We ran DFT (PBEsol) on Sc3GaAl2N6 (P-3m1, no. 164) and found that its enthalpy of formation is -1.45 eV per atom.
We ran r2SCAN+rVV10 on MgMoO4 (C2/c) and found that its enthalpy of formation is -2.49 eV per atom. In experiments on MgMoO4 (C2/m), the formation enthalpy is -329.9 kcal/mol (298 K).
We ran DFT (PBEsol) on ScInNb2O8 (P2, no. 3) and found that its enthalpy of formation is -2.77 eV per atom.
We ran hybrid DFT (HSE06) on BaSr2PbSb2O (I4mm, no. 107) and found that its enthalpy of formation is -1.39 eV per atom.
When HfV2WN4 (Pmm2) is calculated with DFT (PBEsol), the enthalpy of formation is -1.13 eV per atom.
We ran hybrid DFT (HSE06) on VGe2 (P6222, no. 180) and found that its enthalpy of formation is -0.18 eV per atom.
We ran optB88-vdW on ZrMo2Se8 (P-3m1, no. 164) and found that its enthalpy of formation is -0.35 eV per atom.
We ran DFT (r2SCAN) on NbPt3 (P63/mmc, no. 194) and found that its enthalpy of formation is -0.70 eV per atom.